LaCoBC in Cc by hybrid DFT (HSE06) (remark: doubtful: it includes the strain energy of another functional's geometry) → mixing enthalpy with respect to Cc LaCoC2 and Cc LaCoB2 7.703 meV atom⁻¹